| formula | case | theory | remark | substitution energy (against bulk Au and bulk W) [eV] |
|---|---|---|---|---|
| substitutional Au on the W site in amorphous Ta40W35Si25 | unweighted average over sites | RPBE on r²SCAN geometries | not checked against measurements; a learned potential made the glass; only 2 sites gave a value | 0.35 |